With LAK on r2SCAN geometries, we obtain for SiC (polytype 3C, space group F-43m, dopant In, Si-site dopant occupancy 3.7%, concentration 1.8×10²¹ cm⁻³) (periodic dopants in charge state q = 0, undoped lattice parameters from r2SCAN, w/o SOC) (remark: not checked against measurements; its carriers are neither clearly free nor bound; the valence band edge is ill-defined) a calculated mean energy of the majority-spin impurity band in the gap (above the valence band edge) of 0.11 eV, a calculated bottom of the majority-spin impurity band in the gap (above the valence band edge) of -0.07 eV, a calculated top of the majority-spin impurity band in the gap (above the valence band edge) of 0.29 eV, a filling of the majority-spin impurity band in the gap of 98 %, a share on In of the majority-spin impurity band in the gap of 13 % and a share on In's neighbors of the majority-spin impurity band in the gap of 33 %. With r2SCAN, we obtain for a Zn atom (bonded to 4 O and 1 H; to 5 O without the defect; 1.81 Å from the defect) at interstitial H (charge -1; as H on metal; nearest metals Zn at 1.7 Å, Zn at 1.8 Å, Zn at 1.9 Å, Ga at 3.1 Å and Ga at 3.5 Å) in amorphous Ga-Zn oxide (Ga:Zn = 2:1) (remark: not checked against measurements; a learned potential made the glass; usually not the lowest form at this charge; includes a lasting rearrangement of the glass; without the cell's charged background, about 0.2 eV higher per unit of positive charge; with the core hole its sign may differ) an initial-state Zn 1s binding-energy shift (relative to its element's mean in the defect-free film) of 0.30 eV and an initial-state Zn 1s binding-energy shift (relative to the same atom without the defect) of 0.73 eV. With HSE06 on r2SCAN geometries, we obtain for an O atom (neighbours Ga at 1.99 Å (which has 5 O), Ga at 2.15 Å (6 O), In at 2.22 Å (6 O), In at 2.28 Å (5 O); 2.72 Å from the defect) at an O vacancy (charge +1; the missing O was bonded to 3 In and 1 Zn; nearest metals In at 2.1 Å, Zn at 2.2 Å, In at 2.6 Å, In at 3.1 Å and In at 3.3 Å) in amorphous InGaZnO4 cooled from the melt at 3 K/ps (remark: not checked against measurements; a learned potential made the glass; it may ionize in a larger cell; this form is never the stable one in HSE06) an isotropic ¹⁷O hyperfine coupling of -64.3 MHz, a principal ¹⁷O hyperfine value (smallest in size) of -58.8 MHz, a principal ¹⁷O hyperfine value (middle in size) of -58.9 MHz and a principal ¹⁷O hyperfine value (largest in size) of -75.2 MHz. With r2SCAN-D4//ωB97X-D3(BJ), we obtain for the ligand redistribution Si(CH3)4(g) + AlH3(g) → SiH(CH3)3(g) + AlH2(CH3)(g) (remark: not checked against measurements) a reaction enthalpy at 298 K of 0.0 kJ/mol. With HSE06 on r2SCAN geometries, we obtain for H-free amorphous silicon oxycarbide (9% C) with one extra La atom (ground-state site in each structural model, averaged over models) (remark: not checked against measurements; the glass is a bond-switching model) a transition level above valence band (+1/0) of 4.67 eV. Calculations on gaseous RhCl(PF3)2⁺ (doublet, cation of: chlorobis(trifluorophosphine)rhodium) with ωB97X-D3(BJ) yield a lowest Hirshfeld spin population on one trifluorophosphine ligand of 0.01 and a highest Hirshfeld spin population on one trifluorophosphine ligand of 0.03. With a collision-limit estimate on r2SCAN-D4//PBE0-D3(BJ), we obtain for the gas-phase reaction SnH3Cl → SnH3 + Cl (remark: not checked against measurements) a log10 of an upper bound on the high-pressure rate constant in s⁻¹ (200 °C) of -25.7, a log10 of an upper bound on the high-pressure rate constant in s⁻¹ (300 °C) of -18.3 and a log10 of an upper bound on the high-pressure rate constant in s⁻¹ (400 °C) of -13.2. With rev-vdW-DF2//r2SCAN+rVV10, we obtain for the reaction H(g) → H(surface) on H-adsorbed monolayer MoS2 at a coverage of 11.5 H nm⁻² (1.40 nm^2 surface supercell) (remark: not checked against measurements; a rebuilt layer, which a real surface needn't reach) a mean reaction energy (from zero up to this coverage) of -1.58 eV. Calculations on gaseous SnHCl3 (name: trichlorohydridotin) with binary-encounter-Bethe (BEB) theory on Hartree-Fock orbitals with an ωB97M-V threshold (remark: not checked against measurements) yield a total electron-impact ionization cross section at 100 eV of 12.2 Å², a total electron-impact ionization cross section at 200 eV of 9.31 Å², a total electron-impact ionization cross section at 500 eV of 5.28 Å² and a total electron-impact ionization cross section at 1000 eV of 3.15 Å². With rev-vdW-DF2, we obtain for Al(iPr-amd)Cl2* → AlCl2* + iPr-amd* on Al/Co-terminated CoAl(110) (iPr-amd: N,N'-diisopropylacetamidinate) (remark: this method puts whole depositions too far uphill; the program warned about an electronic state) a reaction energy (each species adsorbed separately) of -0.10 eV. Calculations on the gas-phase reaction RhCp(CO)2 → RhCp(CO) + CO with a collision-limit estimate on PBE0-D3(BJ) (remark: not checked against measurements; a ground state's spin is unsure) yield a log10 of an upper bound on the high-pressure rate constant in s⁻¹ (200 °C) of -8.3, a log10 of an upper bound on the high-pressure rate constant in s⁻¹ (300 °C) of -3.7 and a log10 of an upper bound on the high-pressure rate constant in s⁻¹ (400 °C) of -0.5. Calculations on gaseous HfHF2 (name: difluorohydridohafnium) with binary-encounter-Bethe (BEB) theory on Hartree-Fock orbitals with an ωB97M-V threshold (remark: not checked against measurements; Hartree-Fock's electronic state may differ from DFT's) yield a total electron-impact ionization cross section at 70 eV of 6.17 Å², a total electron-impact ionization cross section at 100 eV of 6.27 Å², a total electron-impact ionization cross section at 200 eV of 5.38 Å², a total electron-impact ionization cross section at 500 eV of 3.41 Å² and a total electron-impact ionization cross section at 1000 eV of 2.14 Å².